DFT results

When SiH$_{3}$SiH$_{2}$* on Cl-precovered Rh(111), 4.0 Cl nm⁻² (1.01 nm² surface supercell) is calculated with RPBE//rev-vdW-DF2 (remark: the same calculation in rev-vdW-DF2 missed its lab check on clean surfaces; a bond is so stretched that an adsorbate may be little more than its pieces; an adsorbed state may be short-lived), the ΔE$_{f}$ [SiH$_{4}$(g)/H$_{2}$(g) reference] is -2.02 eV. We ran optB88-vdW//rev-vdW-DF2 on atomic H adsorbed on Ru(0001) precovered with 7.9 CO per nm² (1.02 nm² cell) (remark: the same calculation in rev-vdW-DF2 missed its lab check on clean surfaces) and found that its formation energy with H$_{2}$(g) as the reference state is -0.36 eV and its change in adsorption energy relative to the clean surface (positive = weaker binding) is 0.20 eV. When (CH$_{3}$)$_{3}$CN* on O-precovered Mo(110), 9.1 O nm⁻² (1.75 nm² surface supercell) is calculated with optB88-vdW//rev-vdW-DF2 (remark: the same calculation in rev-vdW-DF2 missed its lab check on clean surfaces), the ΔE$_{f}$ (vs. CH$_{4}$(g), NH$_{3}$(g), H$_{2}$(g)) is 0.93 eV. When O interstitial in amorphous InGaZnO$_{4}$ (cooling rate 270 K/ps) (at a site where it rests at charge 0 as a peroxide ion, with O bonded to In at 2.18 Å, In at 2.21 Å, and O bonded to In at 2.11 Å, Fermi level at the conduction band minimum, against ½O2) is calculated with DD-PBE0 (remark: a learned potential made the glass; not checked against measurements, and a related check on crystals missed; one site in one model), the E^f (q = 0) is 0.90 eV and the E^f (q = -2) is -1.65 eV. We ran optB88-vdW//rev-vdW-DF2 on IrF adsorbed on Ir(211) precovered with 7.3 CO per nm² (1.09 nm² cell) (remark: the same calculation in rev-vdW-DF2 missed its lab check on clean surfaces; the layer rearranges into a higher form than its reference, and a lower one may exist; the layer has a lower arrangement that the search missed) and found that its formation energy relative to Ir(s), HF(g) and H$_{2}$(g) is 0.14 eV and its change in adsorption energy relative to the clean surface (positive = weaker binding) is 0.45 eV.